Calculated properties

r2SCAN gives interstitial C at the NiAl(110)/Ta-terminated WC-type TaN(0001) interface (energetically preferred interstitial site, solute coverage of one atom per 1.51 nm², surface unit cells matched 13:20, relative rotation 16.1°, 1.5% and -0.6% strain on TaN) (remark: not checked against measurements; an idealized interface, with no sites tried inside the TaN) a segregation energy relative to an interstitial site in bulk NiAl (negative = favourable) of -3.01 eV. transition-state theory on optB88-vdW//r²SCAN+rVV10 gives the reaction [C4H7O]* + Ru(chd)(CO)3 → [C4H7O]Ru(chd)(CO)2* + CO (Ru(chd)(CO)3 = tricarbonyl(1,3-cyclohexadiene)ruthenium) at a full inhibitor layer of butanal (bound by butanal → C4H7O* + ½ H2; 5.6 per nm²) on bare TiN(100) (1.78 nm² cell, gas at 10 Pa) (remark: not checked against measurements; from a constrained structure, not a true saddle; its electronic state is in doubt; with estimated vibrations) an activation energy for reaction out of the adsorbed state from the Arrhenius equation at 250 °C of 4.81 eV and a common logarithm of the forward reaction rate coefficient (per second, from the adsorbed state) at 250 °C of -35.0. r²SCAN+rVV10 predicts that the etch step *TiBr2 + *Br → TiBr3(g) (the Ti is an adatom, and takes Br from the terrace) on Ti(0001) whose terrace holds 0.8 Br atoms per nm² (1.19 nm² slab cell) (remark: not checked against measurements; other bonds change too; r2SCAN+rVV10's magnetism here may be an artefact) has an activation energy of 0.21 eV and an Ea,rev (from the adsorbed products) of 0.06 eV. r²SCAN-D4//ωB97X-D3(BJ) predicts that the gas-phase reaction HfCpCl3 + cyclo[OSiH2OSiH2] → Hf(OSiH2OSiH2(cyclo[CHCHCHCHCH]))Cl3 (second reactant: a molecular model of a siloxane ring of two Si; surface modeled: silica) (remark: not checked against measurements) has an activation enthalpy at 298 K relative to the separated reactants on the singlet surface of 54.7 kJ/mol. RPBE//rev-vdW-DF2 gives the reaction Al(CH3)Br* → Al(CH3)* + Br* on Mo(110) (remark: this method puts whole depositions too far uphill; a bond is so stretched that an adsorbate may be little more than its pieces) a reaction energy for separately adsorbed reactants and products of -0.36 eV. harmonic transition-state theory on r²SCAN+rVV10//rev-vdW-DF2 predicts that the surface reaction AlH3(N(CH3)3)(ads) → AlH3(ads) + N(CH3)3(ads) on Al3Ta(110) with Al termination (remark: the same calculation in rev-vdW-DF2 missed its lab check on barriers) has a log10(k1/s⁻¹), forward step, T = 200 °C of 6.0, a log10(k1/s⁻¹), forward step, T = 300 °C of 7.3, a log10(k1/s⁻¹), forward step, T = 400 °C of 8.1, a log10 of the reverse reaction rate per site in s⁻¹ at unit coverages and 300 °C of 5.3 and a reactive sticking coefficient at 300 °C (log10) of 0.0. scalar-relativistic r²SCAN gives a single gas-phase pair of neutral F and V atoms (state: lowest found, ratio: interaction energy / unscreened nuclear repulsion energy) (remark: not checked against measurements) a screening function Φ(R = 0.4 Å) of 0.121, a screening function Φ(R = 0.45 Å) of 0.0982, a screening function Φ(R = 0.5 Å) of 0.0784 and a screening function Φ(R = 0.6 Å) of 0.0492. HSE06 on r²SCAN geometries gives a Ga atom (bonded to 4 O; 3.82 Å from the defect) at an O vacancy holding two H (charge 0; as two H on metals; the missing O was bonded to 2 In, 1 Ga and 1 Zn; nearest metals Ga at 2.2 Å, Zn at 2.2 Å, In at 2.2 Å, In at 2.3 Å and In at 3.6 Å) in amorphous phase of In-Ga-Zn-O with 10:1:1 cation stoichiometry (remark: such values missed their lab check; a learned potential made the glass; the sign means little, as η is near 1) a ⁷¹Ga C_Q of 16.4 MHz.